## O6PoW [R-3, rhombohedral]
r²SCAN+U results
density: 7.86 g/cm³
energy above competing phases: 210 meV/atom